According to r²SCAN+U and HSE06, SrV2O10P2 (Fdd2, #43) (remark: signs depend on the cell's orientation) has a piezoelectric stress constant (e15) of -0.53 C/m2, a piezoelectric stress constant (e24) of -0.09 C/m2, a piezoelectric stress constant (e31) of -0.69 C/m2, a piezoelectric stress constant (e32) of 0.01 C/m2 and a piezoelectric stress constant (e33) of -0.38 C/m2.
According to r2SCAN, SnMg2GeP4 (I-4, #82) (remark: signs depend on the cell's orientation) has a piezoelectric stress constant (e14) of 0.12 C/m2, a piezoelectric stress constant (e15) of 0.02 C/m2, a piezoelectric stress constant (e31) of -0.01 C/m2 and a piezoelectric stress constant (e36) of 0.14 C/m2.
At the r²SCAN+rVV10 and r²SCAN level, MgZnTe2 (Cm) (remark: signs depend on the cell's orientation) shows a piezoelectric stress constant (e11) of -0.01 C/m2, a piezoelectric stress constant (e12) of 0.05 C/m2, a piezoelectric stress constant (e13) of 0.01 C/m2, a piezoelectric stress constant (e15) of -0.09 C/m2, a piezoelectric stress constant (e24) of 0.04 C/m2 and a piezoelectric stress constant (e26) of 0.06 C/m2.
According to r2SCAN, Zn3MgSe4 (P-43m, #215) (remark: signs depend on the cell's orientation) has a piezoelectric stress constant (e14) of 0.06 C/m2.
According to r2SCAN, InLuO3 (P63cm, #185) (remark: signs depend on the cell's orientation) has a piezoelectric stress constant (e15) of 0.01 C/m2, a piezoelectric stress constant (e31) of -0.06 C/m2 and a piezoelectric stress constant (e33) of -0.09 C/m2.
According to r2SCAN, Sc4O4S3 (Amm2) (remark: signs depend on the cell's orientation) has a piezoelectric stress constant (e15) of -0.45 C/m2, a piezoelectric stress constant (e24) of -1.73 C/m2, a piezoelectric stress constant (e31) of -0.36 C/m2, a piezoelectric stress constant (e32) of -0.13 C/m2 and a piezoelectric stress constant (e33) of -0.05 C/m2.
According to r2SCAN, In3AlN4 (Cm) (remark: signs depend on the cell's orientation) has a piezoelectric stress constant (e31) of 0.59 C/m2, a piezoelectric stress constant (e32) of 0.00 C/m2, a piezoelectric stress constant (e33) of -0.52 C/m2 and a piezoelectric stress constant (e35) of 0.21 C/m2.
At the r2SCAN level, CuAsO2 (C2) (remark: signs depend on the cell's orientation) shows a piezoelectric stress constant (e14) of 0.00 C/m2, a piezoelectric stress constant (e16) of -0.02 C/m2, a piezoelectric stress constant (e21) of 0.54 C/m2, a piezoelectric stress constant (e22) of 0.69 C/m2, a piezoelectric stress constant (e23) of 0.32 C/m2 and a piezoelectric stress constant (e25) of 0.06 C/m2.
According to r²SCAN+rVV10 and r²SCAN, SnAg2BaSe3S (P1, #1) (remark: signs depend on the cell's orientation) has a piezoelectric stress constant (e11) of 0.23 C/m2, a piezoelectric stress constant (e12) of -0.04 C/m2, a piezoelectric stress constant (e13) of -0.06 C/m2, a piezoelectric stress constant (e14) of -0.01 C/m2, a piezoelectric stress constant (e15) of -0.05 C/m2 and a piezoelectric stress constant (e16) of 0.04 C/m2.
At the r²SCAN+U and HSE06 level, InFeZn3O6 (R3m, #160) (remark: signs depend on the cell's orientation) shows a piezoelectric stress constant (e15) of -0.09 C/m2, a piezoelectric stress constant (e22) of 0.11 C/m2, a piezoelectric stress constant (e31) of -0.08 C/m2 and a piezoelectric stress constant (e33) of 0.40 C/m2.
At the r2SCAN level, NaH2PO4·2H2O (P212121, #19) (remark: signs depend on the cell's orientation) shows a piezoelectric stress constant (e14) of -0.02 C/m2, a piezoelectric stress constant (e25) of -0.07 C/m2 and a piezoelectric stress constant (e36) of -0.03 C/m2.
According to r2SCAN, Al4GeS7 (Pmn21, #31) (remark: signs depend on the cell's orientation) has a piezoelectric stress constant (e15) of 0.31 C/m2, a piezoelectric stress constant (e24) of 0.22 C/m2, a piezoelectric stress constant (e31) of -0.04 C/m2, a piezoelectric stress constant (e32) of 0.12 C/m2 and a piezoelectric stress constant (e33) of 0.47 C/m2.
According to r²SCAN+rVV10 and r²SCAN, LaSr3P3 (P213, #198) (remark: signs depend on the cell's orientation) has a piezoelectric stress constant (e14) of 0.28 C/m2.
According to r2SCAN, eulytine (bismuth orthosilicate) (remark: signs depend on the cell's orientation) has a piezoelectric stress constant (e14) of -0.09 C/m2.
According to r2SCAN, AlCuTeS (I212121, #24) (remark: signs depend on the cell's orientation) has a piezoelectric stress constant (e14) of -0.04 C/m2, a piezoelectric stress constant (e25) of -0.02 C/m2 and a piezoelectric stress constant (e36) of -0.03 C/m2.
According to r²SCAN+U and HSE06, MoSnGaO6 (P42nm, #102) (remark: signs depend on the cell's orientation) has a piezoelectric stress constant (e15) of -0.26 C/m2, a piezoelectric stress constant (e31) of -0.10 C/m2 and a piezoelectric stress constant (e33) of -0.17 C/m2.
According to r2SCAN, Mg2SnSiP4 (I-4) (remark: signs depend on the cell's orientation) has a piezoelectric stress constant (e14) of -0.15 C/m2, a piezoelectric stress constant (e15) of 0.05 C/m2, a piezoelectric stress constant (e31) of 0.00 C/m2 and a piezoelectric stress constant (e36) of -0.19 C/m2.
According to r2SCAN, CuBi5S8 (C2, #5) (remark: signs depend on the cell's orientation) has a piezoelectric stress constant (e34) of 0.08 C/m2 and a piezoelectric stress constant (e36) of -0.26 C/m2.
According to r²SCAN+rVV10 and r²SCAN, TlSbP2Se6 (P21, #4) (remark: signs depend on the cell's orientation) has a piezoelectric stress constant (e34) of 0.04 C/m2 and a piezoelectric stress constant (e36) of -0.05 C/m2.
According to r2SCAN, PZT 75/25 (Cm, #8) (remark: signs depend on the cell's orientation) has a piezoelectric stress constant (e11) of 3.76 C/m2, a piezoelectric stress constant (e12) of 1.94 C/m2, a piezoelectric stress constant (e13) of -1.77 C/m2, a piezoelectric stress constant (e15) of 0.44 C/m2, a piezoelectric stress constant (e24) of -2.20 C/m2 and a piezoelectric stress constant (e26) of 4.30 C/m2.
According to r²SCAN+rVV10 and r²SCAN, NaBaP (P-62m) (remark: signs depend on the cell's orientation) has a piezoelectric stress constant (e11) of 0.03 C/m2.
At the r²SCAN+rVV10 and r²SCAN level, AlZn2CuTe4 (I-42m, #121) (remark: signs depend on the cell's orientation) shows a piezoelectric stress constant (e14) of -0.03 C/m2 and a piezoelectric stress constant (e36) of -0.04 C/m2.
At the r2SCAN level, half-Heusler BiNiDy (remark: signs depend on the cell's orientation) shows a piezoelectric stress constant (e14) of 0.20 C/m2.
According to r2SCAN, Pd2ZrMgSb2 (I-42d, #122) (remark: signs depend on the cell's orientation) has a piezoelectric stress constant (e14) of 0.23 C/m2 and a piezoelectric stress constant (e36) of 0.27 C/m2.